First-principles data

- C49-titanium disilicide (151): r²SCAN work function Φ 4.37 eV [experiment: TiSi2 (Fddd): work function 3.95 eV]